Relaxed structures from a DFT study of interstitial N at the Si core of the basal 90° Shockley partial in SiC (P63mc)

They can include metastable forms and reference structures, such as a clean host or a free molecule. Learned potentials proposed many of the starting structures, and made any amorphous part.

The defect in the dipole's cell (C448NSi448, charge -1), relaxed in r2SCAN:
897
Lattice="19.5304 -20.1947 -1.4829 17.7455 20.1947 1.5496 0 0 12.3107" pbc="T T T"
C 7.014 -2.979 -0.084
Si 5.335 -2.253 -0.098
C 19.1 -17.97 -0.006
Si 20.896 -17.345 -0.017
C 15.68 -15.432 0.015
C 20.981 -15.45 0.002
Si 17.454 -14.806 0.013
Si 22.773 -14.825 0.003
C 17.496 -12.91 0.025
C 22.814 -12.919 0.024
Si 15.731 -12.283 0.028
Si 21.041 -12.283 0.025
Si 26.388 -12.313 0.044
C 10.429 -10.419 0.029
C 15.736 -10.4 0.039
C 21.055 -10.386 0.039
C 26.4 -10.396 0.048
Si 13.963 -9.783 0.039
Si 19.275 -9.756 0.041
Si 24.622 -9.741 0.044
C 8.65 -7.952 0.005
C 29.983 -7.84 0.047
Si 10.423 -7.359 0.038
C 31.827 -5.329 0.038
Si 6.938 -4.853 -0.032
Si 28.19 -4.575 0.048
C 33.749 -2.817 0.022
C 28.183 -2.6 0.042
Si 31.978 -2.157 0.023
C 13.944 -7.902 0.051
C 19.257 -7.858 0.054
C 24.622 -7.824 0.052
Si 15.7 -7.259 0.057
Si 21.031 -7.22 0.054
Si 26.406 -7.17 0.057
C 10.415 -5.509 0.059
C 15.649 -5.374 0.075
C 20.981 -5.328 0.066
C 26.394 -5.249 0.063
Si 12.142 -4.82 0.079
Si 17.398 -4.724 0.074
Si 22.755 -4.673 0.07
C 12.085 -2.935 0.123
C 17.28 -2.832 0.088
C 22.643 -2.779 0.09
Si 15.483 -2.218 0.106
Si 20.803 -2.174 0.082
Si 26.219 -2.043 0.057
C 15.249 -0.333 0.131
C 20.542 -0.294 0.081
Si 18.75 0.327 0.091
Si 10.322 -2.409 0.151
Si 13.424 0.278 0.184
C 9.896 -0.575 0.447
C 8.309 -0.559 1.1
Si 26.531 0.609 1.3
Si 7.892 -2.392 1.441
C 2.932 -0.317 1.429
Si 4.758 0.294 1.375
C 4.936 2.185 1.438
Si 6.775 2.768 1.441
Si 18.238 -17.335 1.536
C 23.655 -15.47 1.537
C 18.325 -15.442 1.547
Si 20.106 -14.811 1.545
Si 7.769 -7.351 1.537
C 7.782 -5.495 1.521
C 4.44 -2.874 1.453
Si 2.716 -2.212 1.463
C 34.884 -0.295 1.546
Si 36.682 0.332 1.536
C 26.408 2.444 1.535
C 6.817 4.677 1.495
C 12.209 9.772 1.55
Si 10.433 10.432 1.54
C 15.804 12.308 1.536
C 21.102 12.286 1.535
Si 17.587 12.933 1.533
Si 22.874 12.888 1.535
Si 12.249 12.967 1.532
C 17.65 14.825 1.516
C 22.912 14.765 1.514
Si 14.108 15.482 1.518
Si 19.439 15.454 1.509
C 19.559 17.35 1.481
Si 17.814 17.996 1.491
Si 14.817 -14.794 1.556
C 14.85 -12.904 1.565
C 20.15 -12.911 1.561
C 25.487 -12.944 1.576
Si 13.087 -12.278 1.566
Si 18.381 -12.282 1.564
Si 23.712 -12.291 1.568
C 13.088 -10.409 1.575
C 18.391 -10.392 1.577
C 23.728 -10.385 1.58
Si 11.313 -9.811 1.57
Si 16.615 -9.765 1.579
Si 21.948 -9.745 1.58
Si 27.294 -9.748 1.589
C 11.304 -7.947 1.577
C 16.593 -7.874 1.593
C 21.94 -7.838 1.591
C 27.304 -7.824 1.591
Si 13.056 -7.3 1.592
Si 18.358 -7.238 1.595
Si 23.723 -7.19 1.593
Si 29.094 -7.189 1.583
C 13.022 -5.426 1.614
C 18.302 -5.35 1.609
C 23.694 -5.284 1.603
C 29.121 -5.276 1.571
Si 9.545 -4.919 1.599
Si 14.756 -4.753 1.618
Si 20.064 -4.704 1.607
Si 30.944 -4.677 1.577
Si 25.487 -4.606 1.615
C 14.652 -2.86 1.644
C 19.94 -2.813 1.618
C 31.034 -2.782 1.563
Si 18.129 -2.197 1.627
Si 34.676 -2.188 1.558
Si 23.533 -2.11 1.631
Si 29.248 -2.09 1.57
C 17.909 -0.312 1.637
C 23.182 -0.241 1.608
C 29.608 -0.224 1.562
Si 21.394 0.353 1.61
Si 31.39 0.366 1.561
C 10.505 2.084 1.643
C 15.929 2.203 1.631
C 21.226 2.245 1.599
C 31.567 2.259 1.563
Si 12.299 2.768 1.637
Si 17.691 2.841 1.613
Si 22.961 2.907 1.585
Si 33.342 2.871 1.559
Si 28.151 3.01 1.553
C 12.233 4.671 1.596
C 17.607 4.73 1.591
C 22.907 4.784 1.578
C 28.174 4.864 1.572
Si 8.624 5.287 1.558
Si 14.017 5.331 1.591
Si 19.373 5.371 1.584
Si 24.662 5.426 1.585
Si 29.939 5.44 1.569
C 8.635 7.218 1.552
C 13.99 7.238 1.571
C 19.335 7.264 1.57
C 24.64 7.301 1.577
C 29.952 7.314 1.576
Si 12.203 7.862 1.565
Si 17.556 7.882 1.568
Si 22.867 7.896 1.569
Si 28.177 7.915 1.576
C 17.55 9.773 1.554
C 22.856 9.77 1.557
Si 15.777 10.407 1.55
Si 21.089 10.399 1.552
Si 26.398 10.378 1.565
C 9.559 -3.088 1.662
C 25.443 -2.676 1.663
Si 12.869 -2.261 1.67
Si 16.099 0.31 1.66
C 12.573 -0.378 1.751
Si 10.703 0.185 1.885
Si 7.49 0.207 2.749
N 25.684 0.109 2.76
C 5.62 -0.359 2.884
Si 6.938 -4.853 3.045
C 7.013 -2.979 2.993
Si 5.335 -2.253 2.979
Si 2.072 0.322 2.979
C 7.682 2.105 2.969
C 2.239 2.214 2.999
Si 4.052 2.828 2.986
Si 5.927 5.334 3.036
Si 22.073 15.423 3.045
C 16.904 17.362 3.035
C 19.101 -17.97 3.072
Si 20.897 -17.344 3.061
C 15.684 -15.429 3.091
C 20.981 -15.45 3.079
Si 17.457 -14.804 3.088
Si 22.773 -14.824 3.08
C 17.498 -12.908 3.101
C 22.814 -12.918 3.102
Si 15.733 -12.28 3.104
Si 21.041 -12.282 3.102
Si 26.388 -12.313 3.122
C 10.429 -10.419 3.106
C 15.737 -10.398 3.115
C 21.056 -10.385 3.115
C 26.401 -10.397 3.126
Si 13.963 -9.782 3.116
Si 19.276 -9.755 3.118
Si 24.623 -9.742 3.121
C 8.65 -7.952 3.082
C 13.944 -7.902 3.129
C 19.258 -7.858 3.131
C 24.625 -7.825 3.129
C 29.981 -7.838 3.132
Si 10.423 -7.359 3.115
Si 15.7 -7.259 3.134
Si 21.033 -7.219 3.131
Si 26.412 -7.176 3.132
C 10.415 -5.509 3.137
C 20.983 -5.327 3.141
C 26.418 -5.26 3.139
C 31.827 -5.33 3.122
Si 22.758 -4.671 3.14
Si 28.25 -4.644 3.127
C 22.642 -2.778 3.148
C 28.324 -2.759 3.125
C 33.753 -2.819 3.103
Si 31.985 -2.161 3.105
C 32.253 -0.274 3.088
Si 34.038 0.342 3.087
Si 28.755 0.437 3.077
Si 24.032 0.469 3.101
C 34.201 2.234 3.092
C 23.82 2.322 3.13
C 28.943 2.326 3.101
Si 9.541 2.692 3.135
Si 20.346 2.861 3.14
Si 25.571 2.916 3.13
Si 30.725 2.904 3.099
C 9.524 4.625 3.115
C 14.93 4.71 3.135
C 20.267 4.747 3.125
C 25.547 4.805 3.126
C 30.792 4.79 3.107
Si 11.317 5.295 3.126
Si 16.704 5.356 3.127
Si 22.024 5.392 3.121
Si 27.295 5.455 3.111
C 11.309 7.218 3.106
C 16.668 7.254 3.109
C 21.99 7.277 3.109
C 27.291 7.321 3.113
Si 9.53 7.864 3.092
Si 14.883 7.872 3.107
Si 20.216 7.889 3.107
Si 25.519 7.911 3.111
C 9.539 9.784 3.081
C 14.883 9.77 3.092
C 20.207 9.772 3.093
C 25.511 9.774 3.104
Si 13.107 10.413 3.087
Si 18.438 10.406 3.09
Si 23.739 10.387 3.095
C 13.132 12.322 3.075
C 18.46 12.301 3.074
C 23.741 12.261 3.079
Si 14.924 12.942 3.073
Si 20.236 12.92 3.071
C 14.984 14.837 3.06
C 20.293 14.809 3.051
Si 16.784 15.465 3.053
C 15.649 -5.375 3.152
Si 12.142 -4.821 3.156
Si 17.397 -4.725 3.15
C 12.085 -2.935 3.2
C 17.278 -2.833 3.164
Si 10.321 -2.409 3.229
Si 15.482 -2.218 3.183
Si 20.807 -2.175 3.152
Si 26.514 -2.116 3.21
C 15.247 -0.334 3.208
C 20.571 -0.293 3.157
Si 18.764 0.328 3.169
C 13.239 2.17 3.187
C 18.595 2.221 3.153
Si 15.012 2.819 3.166
Si 13.423 0.278 3.262
C 9.896 -0.575 3.525
C 26.926 -0.288 3.491
C 8.308 -0.559 4.178
C 4.44 -2.874 4.531
Si 7.892 -2.392 4.519
Si 2.716 -2.212 4.54
C 2.932 -0.316 4.507
Si 4.758 0.294 4.453
C 4.936 2.185 4.516
Si 6.774 2.768 4.518
Si 18.238 -17.334 4.614
C 23.654 -15.47 4.615
C 18.325 -15.441 4.625
Si 14.833 -14.775 4.634
Si 20.106 -14.811 4.622
C 14.858 -12.892 4.643
C 20.151 -12.91 4.638
Si 13.089 -12.278 4.644
Si 18.382 -12.282 4.642
Si 23.712 -12.291 4.645
Si 11.313 -9.811 4.648
Si 7.769 -7.351 4.615
C 7.782 -5.494 4.598
Si 34.678 -2.188 4.639
C 34.886 -0.294 4.627
C 29.64 -0.217 4.593
Si 36.683 0.332 4.615
Si 31.415 0.372 4.616
C 31.577 2.266 4.634
Si 33.35 2.875 4.631
C 6.817 4.677 4.572
C 28.173 4.86 4.648
Si 8.624 5.287 4.636
Si 29.942 5.441 4.648
C 8.635 7.218 4.63
C 13.99 7.238 4.649
C 19.335 7.264 4.647
C 24.641 7.3 4.649
Si 12.203 7.862 4.643
Si 17.556 7.882 4.646
Si 22.868 7.896 4.646
C 12.209 9.772 4.628
C 17.55 9.773 4.631
C 22.857 9.77 4.635
Si 10.433 10.432 4.621
Si 15.777 10.407 4.628
Si 21.09 10.399 4.629
Si 26.398 10.378 4.643
C 15.803 12.308 4.614
C 21.102 12.286 4.613
Si 17.587 12.933 4.61
Si 22.874 12.888 4.613
Si 12.249 12.966 4.614
C 17.649 14.825 4.595
C 22.911 14.765 4.591
Si 14.11 15.48 4.599
Si 19.438 15.453 4.586
C 19.559 17.35 4.559
Si 17.815 17.996 4.569
C 18.009 19.892 4.554
C 25.487 -12.944 4.654
C 13.088 -10.409 4.652
C 18.391 -10.391 4.654
C 23.728 -10.386 4.657
Si 16.615 -9.765 4.657
Si 21.947 -9.747 4.657
Si 27.294 -9.748 4.668
C 11.304 -7.947 4.655
C 16.593 -7.874 4.67
C 21.938 -7.841 4.668
C 27.304 -7.824 4.672
Si 13.056 -7.3 4.669
Si 18.358 -7.239 4.672
Si 23.72 -7.196 4.668
Si 29.095 -7.19 4.68
C 13.022 -5.426 4.691
C 18.302 -5.351 4.685
C 23.688 -5.294 4.674
C 29.123 -5.276 4.684
Si 9.545 -4.919 4.677
Si 14.756 -4.753 4.695
Si 20.064 -4.706 4.681
Si 30.947 -4.678 4.667
Si 25.477 -4.625 4.672
C 9.559 -3.088 4.74
C 14.652 -2.86 4.721
C 19.94 -2.814 4.687
C 31.041 -2.781 4.662
C 25.416 -2.707 4.673
Si 12.868 -2.261 4.748
Si 18.129 -2.198 4.7
Si 23.538 -2.129 4.664
Si 29.261 -2.091 4.658
C 17.91 -0.314 4.707
C 23.279 -0.249 4.66
Si 16.1 0.31 4.734
Si 21.436 0.353 4.679
C 10.505 2.084 4.721
C 15.929 2.203 4.707
C 21.238 2.241 4.68
C 26.429 2.35 4.71
Si 12.298 2.768 4.715
Si 17.692 2.841 4.689
Si 22.971 2.902 4.677
Si 28.161 3.008 4.657
C 12.232 4.671 4.673
C 17.607 4.73 4.668
C 22.91 4.781 4.666
Si 14.016 5.331 4.669
Si 19.372 5.371 4.662
Si 24.663 5.425 4.655
C 29.951 7.314 4.653
Si 28.177 7.915 4.652
C 12.573 -0.378 4.828
Si 10.702 0.185 4.963
Si 26.81 0.563 5.14
Si 7.49 0.207 5.827
C 5.62 -0.359 5.962
C 7.682 2.105 6.047
C 19.1 -17.969 6.15
Si 20.896 -17.344 6.139
Si 6.938 -4.852 6.123
C 7.014 -2.979 6.071
Si 5.335 -2.253 6.057
Si 2.072 0.322 6.058
Si 28.89 0.567 6.131
C 2.238 2.214 6.077
Si 4.052 2.828 6.064
Si 5.927 5.334 6.113
Si 20.236 12.921 6.148
C 14.984 14.837 6.14
C 20.293 14.809 6.129
Si 22.073 15.424 6.122
Si 16.784 15.465 6.132
C 16.904 17.362 6.114
C 15.688 -15.425 6.171
C 20.981 -15.449 6.157
Si 17.459 -14.802 6.168
Si 22.773 -14.825 6.158
C 17.499 -12.907 6.179
C 22.814 -12.919 6.179
Si 15.735 -12.277 6.184
Si 21.041 -12.283 6.18
Si 26.388 -12.313 6.2
C 10.428 -10.418 6.184
C 15.737 -10.396 6.194
C 21.055 -10.387 6.192
C 26.4 -10.397 6.204
Si 13.963 -9.782 6.194
Si 19.275 -9.756 6.196
Si 24.622 -9.743 6.199
C 8.65 -7.951 6.159
C 13.944 -7.902 6.206
C 19.256 -7.859 6.208
C 24.622 -7.826 6.207
C 29.983 -7.84 6.218
Si 10.423 -7.359 6.193
Si 15.7 -7.259 6.212
Si 21.03 -7.222 6.208
Si 26.407 -7.173 6.209
C 10.415 -5.509 6.215
C 15.649 -5.375 6.23
C 20.98 -5.33 6.216
C 26.394 -5.252 6.215
C 31.828 -5.328 6.208
Si 12.142 -4.821 6.234
Si 17.398 -4.725 6.227
Si 22.754 -4.677 6.211
Si 28.195 -4.581 6.207
C 17.279 -2.834 6.24
C 22.644 -2.781 6.205
C 33.752 -2.816 6.185
C 28.189 -2.608 6.199
Si 20.807 -2.178 6.219
Si 31.985 -2.155 6.191
C 20.574 -0.296 6.214
C 32.241 -0.267 6.164
Si 18.765 0.327 6.234
Si 34.033 0.345 6.165
C 18.593 2.22 6.227
C 34.201 2.237 6.17
C 23.849 2.273 6.217
C 29.036 2.424 6.19
Si 9.541 2.692 6.213
Si 15.012 2.818 6.242
Si 20.345 2.858 6.217
Si 25.559 2.97 6.227
Si 30.779 2.953 6.184
C 9.524 4.625 6.192
C 14.929 4.71 6.212
C 20.266 4.746 6.201
C 25.538 4.833 6.201
C 30.818 4.825 6.185
Si 11.317 5.295 6.204
Si 16.703 5.355 6.204
Si 22.022 5.393 6.199
Si 27.296 5.459 6.191
C 11.309 7.217 6.184
C 16.668 7.254 6.187
C 21.989 7.278 6.187
C 27.292 7.323 6.19
Si 9.53 7.864 6.17
Si 14.883 7.872 6.185
Si 20.216 7.889 6.184
Si 25.518 7.911 6.186
C 9.539 9.784 6.161
C 14.883 9.77 6.17
C 20.206 9.773 6.171
C 25.511 9.774 6.181
Si 13.107 10.413 6.166
Si 18.438 10.406 6.167
Si 23.739 10.387 6.172
C 13.132 12.322 6.156
C 18.46 12.302 6.152
C 23.741 12.261 6.156
Si 14.924 12.942 6.152
C 12.085 -2.935 6.278
Si 10.322 -2.409 6.307
Si 15.483 -2.219 6.259
Si 26.229 -2.075 6.257
C 15.247 -0.334 6.283
Si 13.423 0.278 6.338
Si 24.029 0.381 6.253
C 13.238 2.17 6.264
C 25.782 -0.245 6.391
C 9.896 -0.575 6.603
C 8.309 -0.559 7.255
Si 4.758 0.294 7.53
C 4.44 -2.874 7.609
Si 7.892 -2.392 7.596
Si 2.716 -2.212 7.618
C 2.932 -0.316 7.585
C 4.935 2.185 7.593
Si 6.774 2.768 7.596
C 19.56 17.351 7.637
Si 17.815 17.996 7.648
C 18.008 19.892 7.633
Si 18.239 -17.334 7.694
C 23.654 -15.47 7.693
C 18.326 -15.441 7.704
Si 14.825 -14.783 7.712
Si 20.106 -14.811 7.701
C 14.855 -12.897 7.72
C 20.151 -12.911 7.716
C 25.487 -12.944 7.732
Si 13.088 -12.278 7.723
Si 18.382 -12.282 7.72
Si 23.712 -12.292 7.723
C 13.088 -10.409 7.73
C 18.39 -10.392 7.732
C 23.727 -10.386 7.735
Si 11.313 -9.81 7.726
Si 16.615 -9.765 7.736
Si 21.944 -9.75 7.735
Si 27.293 -9.745 7.745
C 11.304 -7.947 7.732
C 16.592 -7.874 7.749
C 21.931 -7.847 7.746
C 27.301 -7.819 7.748
Si 7.769 -7.351 7.693
Si 13.057 -7.3 7.747
Si 18.357 -7.24 7.75
Si 23.711 -7.204 7.747
C 7.783 -5.494 7.676
C 29.102 -5.239 7.748
Si 30.932 -4.661 7.741
C 31.007 -2.763 7.73
Si 34.676 -2.186 7.718
Si 29.212 -2.04 7.727
C 34.879 -0.292 7.706
C 29.624 -0.185 7.687
Si 36.68 0.333 7.693
Si 31.407 0.382 7.705
C 31.589 2.274 7.719
Si 33.356 2.878 7.715
Si 28.163 3.009 7.733
C 6.817 4.677 7.65
C 17.606 4.73 7.744
C 22.907 4.772 7.737
C 28.172 4.864 7.727
Si 8.624 5.287 7.714
Si 14.016 5.331 7.746
Si 19.371 5.371 7.738
Si 24.655 5.436 7.733
Si 29.943 5.444 7.726
C 8.635 7.218 7.708
C 13.99 7.238 7.727
C 19.334 7.264 7.724
C 24.637 7.308 7.725
C 29.952 7.317 7.732
Si 12.203 7.862 7.721
Si 17.555 7.882 7.723
Si 22.865 7.901 7.723
Si 28.177 7.916 7.731
C 12.209 9.772 7.707
C 17.55 9.773 7.709
C 22.855 9.773 7.713
Si 10.433 10.432 7.703
Si 15.777 10.407 7.706
Si 21.089 10.401 7.707
Si 26.398 10.379 7.72
C 15.804 12.308 7.693
C 21.101 12.287 7.69
Si 17.587 12.933 7.688
Si 22.874 12.889 7.69
Si 12.25 12.968 7.696
C 17.65 14.825 7.673
C 22.911 14.766 7.669
Si 14.109 15.482 7.68
Si 19.439 15.454 7.664
Si 29.086 -7.171 7.75
C 13.023 -5.425 7.769
C 18.301 -5.352 7.762
C 23.669 -5.308 7.753
Si 9.545 -4.919 7.755
Si 14.757 -4.753 7.773
Si 20.062 -4.707 7.758
Si 25.45 -4.646 7.761
C 9.559 -3.088 7.818
C 14.654 -2.86 7.799
C 19.94 -2.814 7.761
C 25.344 -2.76 7.776
Si 12.87 -2.261 7.825
Si 18.129 -2.197 7.775
Si 23.482 -2.145 7.763
C 17.909 -0.313 7.777
C 23.159 -0.272 7.762
Si 16.099 0.31 7.808
Si 21.386 0.344 7.764
C 10.505 2.084 7.798
C 15.928 2.203 7.783
C 21.227 2.238 7.756
C 26.42 2.382 7.761
Si 12.299 2.768 7.792
Si 17.69 2.84 7.765
Si 22.967 2.886 7.751
C 12.232 4.671 7.751
C 12.574 -0.378 7.906
Si 26.584 0.514 7.946
Si 10.703 0.185 8.041
Si 7.491 0.207 8.905
C 5.62 -0.359 9.039
C 7.014 -2.979 9.149
Si 5.336 -2.253 9.135
Si 2.07 0.322 9.135
C 7.682 2.105 9.124
Si 4.052 2.828 9.142
C 19.099 -17.97 9.229
Si 20.896 -17.345 9.217
C 15.684 -15.429 9.248
C 20.981 -15.45 9.236
Si 17.456 -14.804 9.245
Si 22.773 -14.825 9.236
C 8.65 -7.952 9.238
Si 6.938 -4.852 9.201
C 32.229 -0.266 9.248
Si 34.025 0.346 9.246
Si 28.739 0.526 9.223
C 2.237 2.214 9.155
Si 5.927 5.334 9.191
Si 9.529 7.864 9.248
C 9.537 9.784 9.239
C 14.883 9.77 9.248
C 20.206 9.773 9.248
Si 13.107 10.413 9.244
Si 18.438 10.406 9.245
Si 23.738 10.389 9.25
C 13.134 12.322 9.234
C 18.46 12.301 9.229
C 23.741 12.263 9.234
Si 14.925 12.943 9.23
Si 20.236 12.921 9.226
C 14.985 14.838 9.219
C 20.293 14.81 9.207
Si 22.073 15.424 9.2
Si 16.784 15.466 9.21
C 16.903 17.363 9.193
C 17.498 -12.908 9.257
C 22.814 -12.919 9.258
Si 15.733 -12.28 9.261
Si 21.04 -12.284 9.258
Si 26.388 -12.312 9.277
C 10.429 -10.418 9.262
C 15.737 -10.398 9.272
C 21.054 -10.388 9.272
C 26.4 -10.395 9.281
Si 13.963 -9.782 9.272
Si 19.274 -9.758 9.274
Si 24.621 -9.743 9.277
C 13.944 -7.902 9.284
C 19.254 -7.861 9.287
C 24.619 -7.827 9.285
C 29.978 -7.829 9.288
Si 10.423 -7.359 9.271
Si 15.7 -7.259 9.29
Si 21.026 -7.225 9.287
Si 26.405 -7.174 9.289
C 10.415 -5.509 9.292
C 15.65 -5.374 9.308
C 20.972 -5.335 9.296
C 26.39 -5.258 9.295
C 31.821 -5.323 9.278
Si 12.142 -4.821 9.312
Si 17.399 -4.725 9.306
Si 22.743 -4.686 9.296
Si 28.184 -4.565 9.284
C 17.283 -2.832 9.319
C 22.614 -2.795 9.3
C 33.743 -2.814 9.258
C 28.168 -2.59 9.277
Si 15.485 -2.218 9.337
Si 20.789 -2.178 9.304
Si 31.969 -2.151 9.264
Si 26.198 -2.062 9.314
C 20.532 -0.298 9.299
Si 18.745 0.326 9.315
Si 23.963 0.372 9.313
C 13.238 2.17 9.342
C 18.586 2.22 9.305
C 34.203 2.238 9.251
C 23.836 2.271 9.288
C 28.994 2.386 9.264
Si 9.541 2.692 9.291
Si 15.012 2.818 9.32
Si 20.337 2.859 9.292
Si 30.751 2.927 9.26
Si 25.547 2.977 9.284
C 9.525 4.625 9.27
C 14.929 4.71 9.289
C 20.262 4.746 9.278
C 25.531 4.842 9.27
C 30.806 4.808 9.263
Si 11.317 5.295 9.281
Si 16.704 5.355 9.281
Si 22.019 5.391 9.272
Si 27.293 5.46 9.268
C 11.309 7.218 9.261
C 16.668 7.254 9.265
C 21.989 7.277 9.262
C 27.29 7.325 9.268
Si 14.883 7.872 9.263
Si 20.215 7.889 9.261
Si 25.516 7.914 9.264
C 25.511 9.776 9.258
C 12.086 -2.935 9.356
Si 10.322 -2.409 9.385
C 15.25 -0.333 9.361
C 25.695 -0.24 9.354
Si 13.424 0.278 9.416
C 9.897 -0.575 9.68
C 8.309 -0.559 10.333
Si 4.758 0.294 10.608
C 4.441 -2.874 10.686
Si 7.892 -2.392 10.674
Si 2.716 -2.212 10.696
C 2.932 -0.317 10.662
C 4.936 2.185 10.671
Si 6.775 2.768 10.674
C 6.817 4.676 10.728
C 22.912 14.766 10.747
Si 19.439 15.454 10.742
C 19.56 17.351 10.715
Si 17.815 17.997 10.725
C 18.006 19.893 10.711
Si 18.235 -17.335 10.771
C 23.654 -15.47 10.77
C 18.323 -15.442 10.782
Si 14.822 -14.786 10.788
Si 20.105 -14.812 10.779
C 14.854 -12.899 10.798
C 20.15 -12.911 10.795
C 25.487 -12.944 10.809
Si 13.088 -12.279 10.799
Si 18.38 -12.283 10.798
Si 23.712 -12.291 10.801
C 13.088 -10.409 10.808
C 18.39 -10.393 10.811
C 23.727 -10.386 10.813
Si 11.313 -9.811 10.803
Si 16.614 -9.766 10.814
Si 21.944 -9.749 10.813
Si 27.293 -9.745 10.824
C 11.304 -7.947 10.81
C 16.592 -7.875 10.827
C 21.932 -7.846 10.824
C 27.301 -7.818 10.827
Si 7.769 -7.351 10.77
Si 13.057 -7.3 10.825
Si 18.357 -7.239 10.828
Si 23.711 -7.202 10.825
Si 29.085 -7.17 10.825
C 7.783 -5.495 10.754
C 13.023 -5.425 10.847
C 18.301 -5.351 10.842
C 23.669 -5.306 10.834
C 29.101 -5.238 10.819
Si 9.545 -4.919 10.833
Si 20.063 -4.706 10.84
Si 30.931 -4.661 10.814
Si 25.45 -4.641 10.836
C 25.339 -2.755 10.849
C 31.006 -2.766 10.804
Si 34.674 -2.187 10.792
Si 23.475 -2.141 10.842
Si 29.208 -2.036 10.808
C 23.112 -0.275 10.829
C 34.875 -0.293 10.783
C 29.605 -0.189 10.786
Si 21.358 0.345 10.838
Si 36.677 0.333 10.771
Si 31.385 0.374 10.79
Si 26.573 0.526 10.807
C 21.219 2.24 10.831
C 31.58 2.266 10.795
C 26.396 2.405 10.81
Si 17.688 2.841 10.844
Si 22.959 2.891 10.82
Si 33.348 2.875 10.791
Si 28.144 2.998 10.802
C 12.233 4.671 10.829
C 17.606 4.73 10.823
C 22.904 4.777 10.811
C 28.169 4.86 10.804
Si 8.624 5.287 10.791
Si 14.017 5.331 10.824
Si 19.371 5.371 10.816
Si 24.65 5.445 10.805
Si 29.938 5.439 10.803
C 8.634 7.217 10.786
C 13.99 7.238 10.804
C 19.335 7.264 10.802
C 24.634 7.313 10.802
C 29.951 7.314 10.809
Si 12.203 7.863 10.798
Si 17.556 7.882 10.801
Si 22.864 7.903 10.799
Si 28.177 7.916 10.808
C 12.207 9.774 10.784
C 17.55 9.773 10.787
C 22.854 9.774 10.79
Si 10.431 10.437 10.777
Si 15.777 10.407 10.784
Si 21.088 10.402 10.784
Si 26.398 10.378 10.798
C 15.805 12.308 10.77
C 21.101 12.288 10.768
Si 17.588 12.933 10.766
Si 22.874 12.889 10.768
Si 12.247 12.972 10.769
C 17.651 14.825 10.75
Si 14.105 15.484 10.755
Si 14.757 -4.752 10.851
C 9.559 -3.088 10.895
C 14.654 -2.859 10.877
C 19.941 -2.814 10.851
Si 12.87 -2.261 10.903
Si 18.129 -2.196 10.859
C 17.904 -0.312 10.865
Si 16.097 0.31 10.89
C 10.506 2.084 10.876
C 15.927 2.203 10.862
Si 12.299 2.768 10.87
C 12.575 -0.378 10.984
Si 10.704 0.185 11.118
Si 7.491 0.207 11.982
C 5.62 -0.359 12.117
Si 2.071 0.322 12.212
C 7.682 2.105 12.202
C 2.239 2.214 12.232
Si 4.052 2.827 12.219
C 32.227 -0.271 12.33
C 25.678 -0.225 12.257
Si 34.022 0.344 12.325
Si 23.952 0.386 12.339
Si 28.73 0.518 12.347
C 34.196 2.235 12.329
C 28.991 2.382 12.336
Si 30.746 2.923 12.332
Si 25.534 3.003 12.327
C 9.525 4.625 12.348
C 30.804 4.805 12.34
C 25.527 4.858 12.341
Si 5.927 5.334 12.269
Si 22.021 5.396 12.349
Si 27.294 5.461 12.343
C 11.309 7.218 12.339
C 16.668 7.254 12.343
C 21.99 7.28 12.34
C 27.292 7.325 12.346
Si 9.529 7.864 12.324
Si 14.883 7.872 12.34
Si 20.216 7.89 12.339
Si 25.517 7.909 12.344
C 9.537 9.784 12.314
C 14.883 9.77 12.325
C 20.206 9.773 12.326
C 25.51 9.773 12.337
Si 13.107 10.413 12.32
Si 18.438 10.406 12.323
Si 23.738 10.387 12.328
C 13.134 12.322 12.308
C 18.46 12.301 12.307
C 23.741 12.261 12.312
Si 14.924 12.943 12.306
Si 20.236 12.921 12.304
C 14.984 14.838 12.293
C 20.293 14.81 12.284
Si 22.073 15.424 12.278
Si 16.784 15.466 12.286
C 16.902 17.363 12.268
C 13.239 2.17 12.42
C 18.588 2.221 12.385
C 23.829 2.284 12.356
Si 9.541 2.692 12.368
Si 15.012 2.819 12.399
Si 20.338 2.861 12.371
C 14.93 4.71 12.368
C 20.264 4.748 12.357
Si 11.317 5.295 12.359
Si 16.704 5.355 12.36
C 18.008 19.892 13.786
